{"compound": "Zr-Nb-Mn compound ZrNb2Mn", "space_group": "P4/mmm, #123", "system": "+1.5% [110] uniaxial strain", "method": "DFT-r2SCAN", "density of states within about 0.2 eV of the Fermi level [states/eV per atom]": 0.906, "mean Fermi velocity [10⁵ m/s]": 3.736, "energy relative to the unstrained cell [meV/atom]": 0.387, "uniaxial stress, positive in tension [GPa]": 0.694}
{"compound": "Sr2DyBiO6 (strontium dysprosium bismuth oxide)", "space_group": "Fm-3m, #225", "system": "at 4 GPa", "method": "rMS-RPBEl", "density of states within about 0.2 eV of the Fermi level [states/eV per atom]": 0.343, "spin polarisation near the Fermi level [%]": -99.16, "largest spin moment on one atom [μB]": 4.851}
{"compound": "Co-Pt-Ag-Al compound CoPtAg2Al4", "space_group": "P4mm, #99", "method": "DFT-HSE06", "density of states within about 0.2 eV of the Fermi level [states/eV per atom]": 0.213, "spin polarisation near the Fermi level [%]": -3.06, "largest spin moment on one atom [μB]": 1.335}
{"compound": "Pd-Ni-Zn compound Pd3NiZn2", "space_group": "P4/mmm, #123", "method": "PBEsol+SOC", "density of states within about 0.2 eV of the Fermi level [states/eV per atom]": 0.709, "largest spin moment on one atom [μB]": 0.481, "largest orbital moment on one atom, in size [μB]": 0.078}
{"compound": "YIn4", "space_group": "P21/m", "method": "rev-vdW-DF2", "density of states within about 0.2 eV of the Fermi level [states/eV per atom]": 0.441}
{"compound": "ordered NiGe0.4Si0.6", "space_group": "P2/m, #10", "system": "at 4.5 GPa", "method": "DFT-r2SCAN", "density of states within about 0.2 eV of the Fermi level [states/eV per atom]": 0.368}
{"compound": "Ru-Pt-Al compound Ru2PtAl3", "space_group": "P4/mmm, #123", "system": "at 20 GPa", "method": "DFT-PBEsol", "density of states within about 0.2 eV of the Fermi level [states/eV per atom]": 0.446}
{"compound": "Mn-Pt compound MnPt3", "space_group": "P4/mmm, #123", "method": "rSCAN", "remark": "not the ground state", "density of states within about 0.2 eV of the Fermi level [states/eV per atom]": 0.913, "mean Fermi velocity [10⁵ m/s]": 4.368, "spin polarisation near the Fermi level [%]": 33.62, "largest spin moment on one atom [μB]": 3.977, "measured": "MnPt3 (Cu3Au type, Pm-3m): ordered moment = 3.64 μB (for Mn, ordered state)"}
{"compound": "In", "space_group": "I4/mmm, #139", "method": "DFT-PBEsol", "density of states within about 0.2 eV of the Fermi level [states/eV per atom]": 0.439, "mean Fermi velocity [10⁵ m/s]": 15.30}
{"compound": "ordered In0.75Ga0.25As", "space_group": "R-3m, #166", "method": "DFT-PBEsol", "density of states within about 0.2 eV of the Fermi level [states/eV per atom]": 0.501}
{"compound": "Ca-Mn-Al compound CaMnAl6", "space_group": "P4/mmm, #123", "method": "DFT-PBEsol", "density of states within about 0.2 eV of the Fermi level [states/eV per atom]": 0.480, "largest spin moment on one atom [μB]": 2.292, "magnetocrystalline anisotropy (positive for an easy axis) [meV/atom]": -0.025, "magnetocrystalline anisotropy per volume (positive for an easy axis) [MJ/m³]": -0.210, "orbital moment of the most magnetic element [μB]": 0.024}
{"compound": "Mn-Co-Tl compound MnCo2Tl3", "space_group": "P4/mmm, #123", "method": "DFT-PBEsol", "density of states within about 0.2 eV of the Fermi level [states/eV per atom]": 0.950, "spin polarisation near the Fermi level [%]": -34.42, "shear modulus (Hill average) [GPa]": 31.14, "Young's modulus (Hill average) [GPa]": 84.07, "elastic constant C11 [GPa]": 129.4, "elastic constant C12 [GPa]": 73.00}
{"compound": "V-Mo compound VMo7", "space_group": "P4/mmm, #123", "method": "DFT (LDA)", "density of states within about 0.2 eV of the Fermi level [states/eV per atom]": 0.565}
{"compound": "Ti3MoC3N", "space_group": "R3m", "method": "mBEEF", "density of states within about 0.2 eV of the Fermi level [states/eV per atom]": 0.365}
{"compound": "Ti-Ni-Ga compound TiNi6Ga", "space_group": "P4/mmm, #123", "system": "under +3.6% shear between [100] and [001]", "method": "DFT-HSE06", "density of states within about 0.2 eV of the Fermi level [states/eV per atom]": 0.480, "energy relative to the unstrained cell [meV/atom]": 5.981, "shear stress [GPa]": 4.743}
{"compound": "Mn-Co-Ga compound Mn3CoGa4", "space_group": "P4/mmm, #123", "method": "rSCAN", "density of states within about 0.2 eV of the Fermi level [states/eV per atom]": 0.389, "spin polarisation near the Fermi level [%]": -13.50, "largest spin moment on one atom [μB]": 2.786}
{"compound": "Sc2Ag2Cu2MgIn", "space_group": "P-4m2", "method": "DFT (LDA)", "density of states within about 0.2 eV of the Fermi level [states/eV per atom]": 0.537}
{"compound": "BaPtSi3 (barium platinum silicide)", "space_group": "I4mm, #107", "system": "-4.5% biaxial strain parallel to (001), zero out-of-plane strain", "method": "revTPSS", "density of states within about 0.2 eV of the Fermi level [states/eV per atom]": 0.281, "energy relative to the unstrained cell [meV/atom]": 65.29, "mean in-plane stress, positive in tension [GPa]": -13.39}
{"compound": "Hg2ZnSb2", "space_group": "P3m1", "system": "+0.5% biaxial strain in the (0001) plane", "method": "DFT-r2SCAN", "density of states within about 0.2 eV of the Fermi level [states/eV per atom]": 0.393, "energy relative to the unstrained cell [meV/atom]": 0.280, "mean in-plane stress, positive in tension [GPa]": 0.405}
{"compound": "Ba2LaIrO6 (barium lanthanum iridium oxide)", "space_group": "C2/m, #12", "system": "+0.5% (001) biaxial strain", "method": "DFT-PBEsol", "density of states within about 0.2 eV of the Fermi level [states/eV per atom]": 0.352, "spin polarisation near the Fermi level [%]": -90.76, "largest spin moment on one atom [μB]": 0.840, "energy relative to the unstrained cell [meV/atom]": 0.286, "mean in-plane stress, positive in tension [GPa]": 0.681}
{"compound": "W-Cr-Pt compound WCrPt2", "space_group": "Cmmm, #65", "method": "DFT-r2SCAN", "remark": "not the ground state", "density of states within about 0.2 eV of the Fermi level [states/eV per atom]": 0.821, "mean Fermi velocity [10⁵ m/s]": 3.438, "spin polarisation near the Fermi level [%]": 32.95, "shear modulus (Hill average) [GPa]": 123.4, "Young's modulus (Hill average) [GPa]": 314.6, "largest spin moment on one atom [μB]": 3.138}
{"compound": "α-ThSi2-type LaSi2", "method": "DFT (LDA)", "density of states within about 0.2 eV of the Fermi level [states/eV per atom]": 0.520}
{"compound": "NaLi2CrO4", "space_group": "I-42m", "system": "at 10 GPa", "method": "WC", "density of states within about 0.2 eV of the Fermi level [states/eV per atom]": 0.466, "spin polarisation near the Fermi level [%]": 100, "largest spin moment on one atom [μB]": 0.917}
{"compound": "Y-Co-Ag compound Y3CoAg2", "space_group": "P4/mmm, #123", "method": "r²SCAN+rVV10", "density of states within about 0.2 eV of the Fermi level [states/eV per atom]": 0.623, "spin polarisation near the Fermi level [%]": 12.28, "largest spin moment on one atom [μB]": 1.535}
{"compound": "V7Ru", "space_group": "I4/mmm", "system": "-3% uniaxial strain along [001]", "method": "DFT-HSE06", "density of states within about 0.2 eV of the Fermi level [states/eV per atom]": 0.750, "energy relative to the unstrained cell [meV/atom]": 4.700, "uniaxial stress, positive in tension [GPa]": -4.578}
{"compound": "V2RuPt3Si4 (vanadium ruthenium platinum silicide)", "space_group": "P-4m2, #115", "system": "at 15 GPa", "method": "r²SCAN+SOC", "density of states within about 0.2 eV of the Fermi level [states/eV per atom]": 0.431, "largest spin moment on one atom [μB]": 1.621, "largest orbital moment on one atom, in size [μB]": 0.008}
{"compound": "Ni-Pt-Al compound Ni2PtAl3", "space_group": "P3m1, #156", "method": "r²SCAN+SOC", "density of states within about 0.2 eV of the Fermi level [states/eV per atom]": 0.461}
{"compound": "CoPdSi4", "space_group": "R-3m", "system": "on the lattice of RuPdSi4", "method": "DFT-PBEsol", "density of states within about 0.2 eV of the Fermi level [states/eV per atom]": 0.217}
{"compound": "Ti3Pd5", "space_group": "P4/mmm", "system": "-2.4% uniaxial strain along [100]", "method": "WC", "density of states within about 0.2 eV of the Fermi level [states/eV per atom]": 0.736}
{"compound": "TaPt2Se3Te3", "space_group": "Cm, #8", "system": "at 4 GPa", "method": "r²SCAN+D3(BJ)", "density of states within about 0.2 eV of the Fermi level [states/eV per atom]": 0.469}
{"compound": "Al4BN4As", "space_group": "R3m, #160", "system": "at 1 GPa", "method": "DFT-PBEsol", "density of states within about 0.2 eV of the Fermi level [states/eV per atom]": 0.081}
{"compound": "NbS2 (niobium sulfide)", "space_group": "R-3m, #166", "method": "DFT (LDA)", "density of states within about 0.2 eV of the Fermi level [states/eV per atom]": 0.634, "mean Fermi velocity [10⁵ m/s]": 4.200}